the reaction Ru(PhEt)(chd)(g) + 5 CH3CH(CH3)OH(g) → Ru(s) + 5 CH3C(CH3)O(g) + 7 C2H4(g), PhEt: ethylbenzene, chd: 1,3-cyclohexadiene by optB88-vdW//rev-vdW-DF2 (remark: this method missed its lab check, putting depositions too far uphill) -> ΔE_elec of reaction 4.86 eV, Gibbs free energy of reaction at 200 °C and 1 bar partial pressure of each gas -1.23 eV, Gibbs free energy of reaction at 300 °C and 1 bar partial pressure of each gas -2.35 eV, Gibbs free energy of reaction at 400 °C and 1 bar partial pressure of each gas -3.45 eV
the reaction Rh(CH2CHCH2)3(g) + 9 O2(g) → Rh(s) + 9 CO2(g) + 15/2 H2(g) by r²SCAN+rVV10//rev-vdW-DF2 (remark: this method missed its lab check, putting depositions too far uphill) -> ΔE_elec of reaction -35.28 eV, Gibbs free energy of reaction at 200 °C and 1 bar partial pressure of each gas -39.76 eV, Gibbs free energy of reaction at 300 °C and 1 bar partial pressure of each gas -40.47 eV, Gibbs free energy of reaction at 400 °C and 1 bar partial pressure of each gas -41.21 eV
reaction Ir(MeCp)(chd)(g) + 24 H2O(g) → Ir(s) + 12 CO2(g) + 63/2 H2(g), chd: 1,3-cyclohexadiene by optB88-vdW//rev-vdW-DF2 (remark: this method missed its lab check, putting depositions too far uphill) -> ΔE_elec of reaction 8.88 eV, Gibbs free energy of reaction at 200 °C and 1 bar partial pressure of each gas -6.09 eV, Gibbs free energy of reaction at 300 °C and 1 bar partial pressure of each gas -8.05 eV, Gibbs free energy of reaction at 400 °C and 1 bar partial pressure of each gas -10.10 eV
Mo(CH2CHCH2)4(g) + 6 O2(g) → Mo(s) + 12 CO(g) + 10 H2(g) by rev-vdW-DF2 (remark: this method missed its lab check, putting depositions too far uphill) -> ΔE_elec of reaction -9.52 eV, Gibbs free energy of reaction at 200 °C and 1 bar partial pressure of each gas -22.25 eV, Gibbs free energy of reaction at 300 °C and 1 bar partial pressure of each gas -24.41 eV, Gibbs free energy of reaction at 400 °C and 1 bar partial pressure of each gas -26.58 eV